First-principles data

Q: What does the study of a defect in HSE06 (with r²SCAN+rVV10's lattice and size correction) give for an interstitial H atom in HgCd2F6 in P-6?
A: The H⁺ interstitial formation energy at the valence band edge with respect to gas-phase H2 (HSE06 hybrid functional) is -3.00 eV.

Task: estimate the r²SCAN+rVV10 result for the (010) surface of LiSn2O3(OH)3 in Cm.
Answer: surface formation energy 1.86 J/m2